Calculated properties

Task: estimate the PBEsol ΔSCF on r²SCAN+rVV10 geometries result for a surface Co atom (bonded to 9 Co, and to Cl of the adsorbate; level with the adsorbate-free surface's top heavy atom; one of 6 alike) beside reacted GaCl3 (split into ClGa (on Co) and 2 × Cl (on Co)) on clean Co(0001) (coverage = 1.19/nm2) (remark: its lab check passed, but had no case like this; its calibration, in a metal, may not carry over; other products may be lower; about the mean of a spin-split line).
Answer: Co 2p3/2 BE (vs. E_F, one-point calibration to experiment) 778.10 eV